Compound & Space group & Theory & Result \\
\hline
K2NaBi & P63/mmc & MACE-MPA-0 (machine-learned potential) & modulus of rigidity (Hill average) 8.08 GPa; polycrystalline Young's modulus (Hill) 20.29 GPa; elastic stiffness coefficient c$_{11}$ 29.07 GPa; elastic stiffness coefficient c$_{12}$ 11.10 GPa; elastic stiffness coefficient c$_{13}$ 6.21 GPa; elastic stiffness coefficient c$_{33}$ 21.98 GPa \\
orthorhombic In$_{5}$GaP$_{5}$Bi & No. 25 & GFN1-xTB (tight binding) & modulus of rigidity (Hill average) 18.90 GPa; polycrystalline Young's modulus (Hill) 51.50 GPa; polycrystalline Poisson's ratio ν (Hill average) 0.362; longitudinal wave speed c$_{L}$ in a polycrystal 4.175 km/s; S-wave velocity of the polycrystalline material 1.940 km/s; Debye temperature Θ$_{D}$ from the average sound velocity 214.8 K \\
orthorhombic In$_{3}$Ga$_{2}$N$_{5}$ & No. 44 & PET-MAD-S 1.6 (machine-learned potential) & modulus of rigidity (Hill average) 72.32 GPa; polycrystalline Young's modulus (Hill) 187.8 GPa; polycrystalline Poisson's ratio ν (Hill average) 0.298; Vickers hardness H$_{V}$ from an empirical formula 10.92 GPa; longitudinal wave speed c$_{L}$ in a polycrystal 6.137 km/s; S-wave velocity of the polycrystalline material 3.291 km/s \\
Ag2In2SeSTe2 & P1 & GGA-PBEsol & modulus of rigidity (Hill average) 14.63 GPa; polycrystalline Young's modulus (Hill) 39.95 GPa; Γ-point frequency of the computational cell's topmost phonon branch 283.9 1/cm; ΔH$_{mix}$ relative to AgInSTe (Cc) and AgInSeTe (Cc) 0.192 meV/atom; polycrystalline Poisson's ratio ν (Hill average) 0.366; longitudinal wave speed c$_{L}$ in a polycrystal 3.447 km/s \\
Li2ScTlS2Se2 & P1 & PET-OMat-S (machine-learned potential) & modulus of rigidity (Hill average) 10.12 GPa; polycrystalline Young's modulus (Hill) 27.37 GPa; Γ-point frequency of the computational cell's topmost phonon branch 336.4 1/cm; ΔH$_{mix}$ relative to LiTlSSe (Cc) and LiScSSe (Cc) 8.152 meV/atom; polycrystalline Poisson's ratio ν (Hill average) 0.352; longitudinal wave speed c$_{L}$ in a polycrystal 3.360 km/s \\
monoclinic NaInSTe & No. 9 & MACE-MPA-0 (machine-learned potential) & modulus of rigidity (Hill average) 7.63 GPa; polycrystalline Young's modulus (Hill) 20.76 GPa; polycrystalline Poisson's ratio ν (Hill average) 0.360; longitudinal wave speed c$_{L}$ in a polycrystal 3.029 km/s; S-wave velocity of the polycrystalline material 1.416 km/s; Debye temperature Θ$_{D}$ from the average sound velocity 148.8 K \\
tetragonal Zn$_{2}$SnTe$_{4}$ & No. 111 & PET-MAD-S 1.6 (machine-learned potential) & modulus of rigidity (Hill average) 20.31 GPa; polycrystalline Young's modulus (Hill) 50.57 GPa; elastic stiffness coefficient c$_{11}$ 49.57 GPa; elastic stiffness coefficient c$_{12}$ 21.32 GPa; elastic stiffness coefficient c$_{13}$ 26.15 GPa; elastic stiffness coefficient c$_{33}$ 51.45 GPa \\
Mg4HfGe3O12 & P-1 & MACE-MPA-0 (machine-learned potential) & modulus of rigidity (Hill average) 104.7 GPa; polycrystalline Young's modulus (Hill) 263.0 GPa; polycrystalline Poisson's ratio ν (Hill average) 0.256; longitudinal wave speed c$_{L}$ in a polycrystal 7.502 km/s; S-wave velocity of the polycrystalline material 4.297 km/s; Debye temperature Θ$_{D}$ from the average sound velocity 658.9 K \\
CsAuS3 & C2/c & GGA-PBEsol & modulus of rigidity (Hill average) 6.38 GPa; polycrystalline Young's modulus (Hill) 16.48 GPa; polycrystalline Poisson's ratio ν (Hill average) 0.292; longitudinal wave speed c$_{L}$ in a polycrystal 2.071 km/s; S-wave velocity of the polycrystalline material 1.122 km/s \\
tetragonal Hf$_{5}$Co$_{3}$ & No. 123 & SevenNet-0 (machine-learned potential) & modulus of rigidity (Hill average) 21.35 GPa; polycrystalline Young's modulus (Hill) 60.83 GPa; elastic stiffness coefficient c$_{11}$ 168.9 GPa; elastic stiffness coefficient c$_{12}$ 125.9 GPa; elastic stiffness coefficient c$_{13}$ 115.7 GPa; elastic stiffness coefficient c$_{33}$ 160.7 GPa \\
CsLaSe2 & P-3m1 & PET-OMat-S (machine-learned potential) & modulus of rigidity (Hill average) 14.87 GPa; polycrystalline Young's modulus (Hill) 38.14 GPa; elastic stiffness coefficient c$_{11}$ 53.53 GPa; elastic stiffness coefficient c$_{12}$ 20.32 GPa; elastic stiffness coefficient c$_{13}$ 14.78 GPa; elastic stiffness coefficient c$_{33}$ 56.10 GPa \\
tetragonal Hf$_{4}$PtPd & No. 123 & PET-OMAD-S (machine-learned potential) & modulus of rigidity (Hill average) 50.04 GPa; polycrystalline Young's modulus (Hill) 134.1 GPa; elastic stiffness coefficient c$_{11}$ 208.8 GPa; elastic stiffness coefficient c$_{12}$ 108.3 GPa; elastic stiffness coefficient c$_{13}$ 124.8 GPa; elastic stiffness coefficient c$_{33}$ 142.5 GPa \\
tetragonal Mg$_{4}$PdIn & No. 97 & PET-OMat-S (machine-learned potential) & modulus of rigidity (Hill average) 12.23 GPa; polycrystalline Young's modulus (Hill) 34.04 GPa; elastic stiffness coefficient c$_{11}$ 61.78 GPa; elastic stiffness coefficient c$_{12}$ 59.84 GPa; elastic stiffness coefficient c$_{13}$ 29.37 GPa; elastic stiffness coefficient c$_{33}$ 111.8 GPa \\
hexagonal LaCu$_{2}$Sn$_{3}$ & No. 191 & MACE-MPA-0 (machine-learned potential) & modulus of rigidity (Hill average) 13.83 GPa; polycrystalline Young's modulus (Hill) 38.79 GPa; elastic stiffness coefficient c$_{11}$ 89.09 GPa; elastic stiffness coefficient c$_{12}$ 52.76 GPa; elastic stiffness coefficient c$_{13}$ 50.88 GPa; elastic stiffness coefficient c$_{33}$ 111.5 GPa \\
tetragonal LaZrCo$_{2}$ & No. 123 & MACE-MPA-0 (machine-learned potential) & modulus of rigidity (Hill average) 21.98 GPa; polycrystalline Young's modulus (Hill) 61.39 GPa; elastic stiffness coefficient c$_{11}$ 160.1 GPa; elastic stiffness coefficient c$_{12}$ 66.71 GPa; elastic stiffness coefficient c$_{13}$ 65.64 GPa; elastic stiffness coefficient c$_{33}$ 174.4 GPa \\
orthorhombic CoNiAgIr & No. 25 & PET-OMat-S (machine-learned potential) & modulus of rigidity (Hill average) 61.35 GPa; polycrystalline Young's modulus (Hill) 162.7 GPa; polycrystalline Poisson's ratio ν (Hill average) 0.326; longitudinal wave speed c$_{L}$ in a polycrystal 4.347 km/s; S-wave velocity of the polycrystalline material 2.208 km/s; Debye temperature Θ$_{D}$ from the average sound velocity 307.3 K \\
monoclinic Cu$_{3}$AuAg$_{8}$ & No. 12 & EAM (force field) & modulus of rigidity (Hill average) 36.86 GPa; polycrystalline Young's modulus (Hill) 100.2 GPa; Γ-point frequency of the computational cell's topmost phonon branch 190.3 1/cm; polycrystalline Poisson's ratio ν (Hill average) 0.358; longitudinal wave speed c$_{L}$ in a polycrystal 3.924 km/s; S-wave velocity of the polycrystalline material 1.843 km/s \\
cubic ScZr$_{3}$O & No. 221 & MACE-MPA-0 (machine-learned potential) & modulus of rigidity (Hill average) 57.51 GPa; polycrystalline Young's modulus (Hill) 146.1 GPa; elastic stiffness coefficient c$_{11}$ 154.0 GPa; elastic stiffness coefficient c$_{12}$ 81.63 GPa; elastic stiffness coefficient c$_{44}$ 78.48 GPa; polycrystalline Poisson's ratio ν (Hill average) 0.270 \\
hexagonal BaNi$_{3}$Zn$_{2}$ & No. 191 & MACE-MPA-0 (machine-learned potential) & modulus of rigidity (Hill average) 31.03 GPa; polycrystalline Young's modulus (Hill) 81.18 GPa; elastic stiffness coefficient c$_{11}$ 103.7 GPa; elastic stiffness coefficient c$_{12}$ 49.31 GPa; elastic stiffness coefficient c$_{13}$ 49.58 GPa; elastic stiffness coefficient c$_{33}$ 134.4 GPa \\
rhombohedral Ga$_{5}$P$_{4}$Sb & No. 160 & GGA-PBEsol & modulus of rigidity (Hill average) 42.17 GPa; polycrystalline Young's modulus (Hill) 106.2 GPa; elastic stiffness coefficient c$_{11}$ 132.9 GPa; elastic stiffness coefficient c$_{12}$ 46.70 GPa; elastic stiffness coefficient c$_{13}$ 37.29 GPa; elastic stiffness coefficient c$_{33}$ 152.3 GPa \\
BeHg3S4 & P-43m & PET-OMAD-S (machine-learned potential) & modulus of rigidity (Hill average) 21.77 GPa; polycrystalline Young's modulus (Hill) 58.82 GPa; Γ-point frequency of the computational cell's topmost phonon branch 480.5 1/cm; ΔH$_{mix}$ relative to BeS (F$\bar{4}$3m) and HgS (F$\bar{4}$3m) 36.41 meV/atom; polycrystalline Poisson's ratio ν (Hill average) 0.351; longitudinal wave speed c$_{L}$ in a polycrystal 3.678 km/s \\
rhombohedral Zr$_{2}$PdN & No. 160 & PET-OMAD-S (machine-learned potential) & modulus of rigidity (Hill average) 54.17 GPa; polycrystalline Young's modulus (Hill) 146.0 GPa; elastic stiffness coefficient c$_{11}$ 230.9 GPa; elastic stiffness coefficient c$_{12}$ 112.2 GPa; elastic stiffness coefficient c$_{13}$ 122.7 GPa; elastic stiffness coefficient c$_{33}$ 269.7 GPa \\
monoclinic Li$_{2}$CrOBr$_{5}$ & No. 8 & GGA-PBEsol & modulus of rigidity (Hill average) 5.14 GPa; polycrystalline Young's modulus (Hill) 13.73 GPa; maximum spin magnetic moment on a single atom 0.803 μB; polycrystalline Poisson's ratio ν (Hill average) 0.336; longitudinal wave speed c$_{L}$ in a polycrystal 2.473 km/s; S-wave velocity of the polycrystalline material 1.228 km/s \\
orthorhombic Mn$_{3}$FeRu$_{2}$Ni$_{3}$Ga$_{3}$ & No. 44 & PET-OMat-S (machine-learned potential) & modulus of rigidity (Hill average) 75.83 GPa; polycrystalline Young's modulus (Hill) 199.9 GPa; Γ-point frequency of the computational cell's topmost phonon branch 268.4 1/cm; ΔH$_{mix}$ relative to MnRuNiGa (F$\bar{4}$3m) and MnFeNiGa (F$\bar{4}$3m) -5.248 meV/atom; polycrystalline Poisson's ratio ν (Hill average) 0.318; longitudinal wave speed c$_{L}$ in a polycrystal 5.663 km/s \\
rhombohedral Mg$_{2}$CdTeO$_{6}$ & No. 146 & SevenNet-l3i5+D3(BJ) (machine-learned potential) & modulus of rigidity (Hill average) 54.49 GPa; polycrystalline Young's modulus (Hill) 143.6 GPa; elastic stiffness coefficient c$_{11}$ 226.4 GPa; elastic stiffness coefficient c$_{12}$ 106.5 GPa; elastic stiffness coefficient c$_{13}$ 78.36 GPa; elastic stiffness coefficient c$_{33}$ 209.7 GPa \\
monoclinic Cu$_{2}$GeSTeSe & No. 4 & GGA-PBEsol & modulus of rigidity (Hill average) 27.81 GPa; polycrystalline Young's modulus (Hill) 73.48 GPa; polycrystalline Poisson's ratio ν (Hill average) 0.321; longitudinal wave speed c$_{L}$ in a polycrystal 4.332 km/s; S-wave velocity of the polycrystalline material 2.223 km/s; Debye temperature Θ$_{D}$ from the average sound velocity 266.3 K \\
triclinic BaBO$_{3}$ & No. 1 & GGA-PBEsol & modulus of rigidity (Hill average) 19.53 GPa; polycrystalline Young's modulus (Hill) 51.08 GPa; polycrystalline Poisson's ratio ν (Hill average) 0.308; longitudinal wave speed c$_{L}$ in a polycrystal 4.086 km/s; S-wave velocity of the polycrystalline material 2.154 km/s \\
cubic V$_{3}$Mo & No. 225 & PET-OMAD-S (machine-learned potential) & modulus of rigidity (Hill average) 25.07 GPa; polycrystalline Young's modulus (Hill) 71.97 GPa; elastic stiffness coefficient c$_{11}$ 265.6 GPa; elastic stiffness coefficient c$_{12}$ 146.7 GPa; elastic stiffness coefficient c$_{44}$ 12.82 GPa; polycrystalline Poisson's ratio ν (Hill average) 0.436 \\
rhombohedral Ca$_{2}$PtB & No. 160 & SevenNet-l3i5 (machine-learned potential) & modulus of rigidity (Hill average) 13.92 GPa; polycrystalline Young's modulus (Hill) 37.48 GPa; elastic stiffness coefficient c$_{11}$ 100.6 GPa; elastic stiffness coefficient c$_{12}$ 60.70 GPa; elastic stiffness coefficient c$_{13}$ 10.22 GPa; elastic stiffness coefficient c$_{33}$ 49.51 GPa \\
CaAu2Sn2 & P21/m & PET-OMat-S (machine-learned potential) & modulus of rigidity (Hill average) 13.66 GPa; polycrystalline Young's modulus (Hill) 38.19 GPa; polycrystalline Poisson's ratio ν (Hill average) 0.398; longitudinal wave speed c$_{L}$ in a polycrystal 3.020 km/s; S-wave velocity of the polycrystalline material 1.245 km/s; Debye temperature Θ$_{D}$ from the average sound velocity 142.9 K \\
tetragonal Sc$_{2}$GaAlN$_{4}$ & No. 82 & PET-OMat-S (machine-learned potential) & modulus of rigidity (Hill average) 62.00 GPa; polycrystalline Young's modulus (Hill) 164.1 GPa; elastic stiffness coefficient c$_{11}$ 212.4 GPa; elastic stiffness coefficient c$_{12}$ 125.5 GPa; elastic stiffness coefficient c$_{13}$ 130.6 GPa; elastic stiffness coefficient c$_{33}$ 193.4 GPa \\
GaAl2P2Sb & Imm2 & PET-OMAD-S+D3(BJ) (machine-learned potential) & modulus of rigidity (Hill average) 33.53 GPa; polycrystalline Young's modulus (Hill) 87.18 GPa; polycrystalline Poisson's ratio ν (Hill average) 0.300; Vickers hardness H$_{V}$ from an empirical formula 5.063 GPa; longitudinal wave speed c$_{L}$ in a polycrystal 5.538 km/s; S-wave velocity of the polycrystalline material 2.960 km/s \\